{"formula": "orthorhombic Ag6ZnSn", "sg": "Pmm2", "case": "neutral silver antisite on the tin site, simulation box of 32 atoms", "xc": "PBE+D3", "D(E) averaged from about 0.4 eV below to about 0.4 eV above E_F [states/eV per atom]": 0.289}
{"formula": "hcp Ag", "case": "neutral silver interstitial, -0.75% biaxial strain in the (0001) plane, 36-atom supercell", "xc": "r²SCAN", "remark": "doubtful", "D(E) averaged from about 0.4 eV below to about 0.4 eV above E_F [states/eV per atom]": 0.286}